SrZnC2O6 in R-3, -0.75% biaxial strain in the (10-10) plane by r²SCAN -> lattice constant c 16.51 Å, density 3.953 g/cm³, mean distance to the nearest neighbour 1.489 Å, shortest distance from Sr to its first shell of neighbours 2.523 Å, longest distance from Sr to its first shell of neighbours 2.533 Å, strain normal to the (10-10) plane 0.723 %
Cd3SbBr3 in Pm by HSE (remark: doubtful: two programs disagree under PBEsol) -> lattice constant c 7.681 Å
ordered Ti0.2Hf0.8 in R-3m by GGA-PBEsol (remark: doubtful) -> lattice constant c 14.94 Å
HP-Bi2O3 in P31c, +1.6% biaxial strain in the (10-10) plane by r²SCAN -> lattice constant c 6.184 Å, density 9.398 g/cm³, mean distance to the nearest neighbour 2.119 Å, shortest distance from Bi to its first shell of neighbours 2.109 Å, longest distance from Bi to its first shell of neighbours 2.454 Å, strain normal to the (10-10) plane -0.596 %; vs lab value: unstrained Bi2O3 (α (bismite), P21/c): density = 9.371 g/cm³ (298 K, X-ray density)